First-principles data

According to r2SCAN+rVV10, GdTeCl (space group Pmmn) has a net spin moment of 0.00 μB per atom.
According to r2SCAN, RbCo$_{2}$As$_{2}$ (space group I4/mmm) has a net spin moment of 0.00 μB per atom.
At the r2SCAN level, CsTaB$_{2}$O$_{6}$ (space group C2/m) shows a net spin moment of 0.00 μB per atom.
At the PBE level, ZrFeSi$_{3}$ (space group Cmmm) shows a net spin moment of 0.00 μB per atom.
According to r2SCAN, CoBC4N4 (space group C2/c) has a net spin moment of 0.00 μB per atom.
According to r2SCAN, CdCr2Se3S (space group Imm2) has a net spin moment of 0.86 μB per atom.
According to r2SCAN, Li$_{2}$CaBeN$_{2}$ (space group R-3m) has a net spin moment of 0.00 μB per atom.
According to HSE06, LiCuSe (space group P4/nmm) has a net spin moment of 0.00 μB per atom.
At the r2SCAN level, Ca3TaSb5 (space group P63/mcm) shows a net spin moment of 0.00 μB per atom.
According to r2SCAN, Si$_{4}$P$_{3}$H$_{7}$ (space group P31m) has a net spin moment of 0.00 μB per atom.
According to r2SCAN, RuRh$_{3}$ZnAl$_{3}$ (space group R-3m) has a net spin moment of 0.00 μB per atom.
At the r2SCAN level, Mg$_{2}$Ga (space group P-62c) shows a net spin moment of 0.00 μB per atom.
At the r2SCAN level, BaFeCl$_{5}$ (space group C2/c) shows a net spin moment of 0.00 μB per atom.
At the r2SCAN level, Rb$_{2}$HfF$_{6}$ (space group P-3m1) shows a net spin moment of 0.00 μB per atom.
At the r2SCANh level, AgB$_{3}$S$_{5}$ (space group P1) shows a net spin moment of 0.00 μB per atom.
According to PBE, Re$_{4}$PdAl$_{3}$ (space group P4/mmm) has a net spin moment of 0.00 μB per atom.
At the HSE06 level, MnPdF$_{6}$ (space group Fm-3m) shows a net spin moment of 0.62 μB per atom.
According to r2SCAN+U+rVV10, FePdOCl$_{3}$ (space group Pmn2$_{1}$) has a net spin moment of 0.00 μB per atom.
At the r2SCAN level, NaYB2C6 (space group P-6m2) shows a net spin moment of 0.00 μB per atom.
At the r2SCAN+U+rVV10 level, Na2CuV2F14 (space group C2) shows a net spin moment of 0.00 μB per atom.
At the PBE level, SrC2 (space group Pa-3) shows a net spin moment of 0.00 μB per atom.
According to r2SCAN, BaCaB4O8 (space group C2) has a net spin moment of 0.00 μB per atom.
According to r2SCAN, LiRhSi$_{2}$O$_{6}$ (space group C2/c) has a net spin moment of 0.00 μB per atom.
According to HSEsol, KCuZrS$_{3}$ (space group Cmcm) has a net spin moment of 0.00 μB per atom.
At the optB86b-vdW level, IrTeBr (space group Pnma) shows a net spin moment of 0.00 μB per atom.
At the r2SCAN level, AuClN2Sr4 (space group P2/m) shows a net spin moment of 0.00 μB per atom.
According to r2SCAN+rVV10, AuBr2ClCs (space group I4/mmm) has a net spin moment of 0.00 μB per atom.
According to PBE, CsNaS (space group P4/nmm) has a net spin moment of 0.00 μB per atom.
According to r2SCAN, ZnBe$_{2}$MoN$_{4}$ (space group Pc) has a net spin moment of 0.00 μB per atom.
According to r2SCAN, Li$_{8}$Sr (space group P4/nnc) has a net spin moment of 0.00 μB per atom.
At the r2SCAN level, Ta$_{3}$CN (space group P6$_{3}$mc) shows a net spin moment of 0.00 μB per atom.
According to r2SCAN+rVV10, NaSi$_{2}$O$_{4}$(OH) (space group P2$_{1}$) has a net spin moment of 0.00 μB per atom.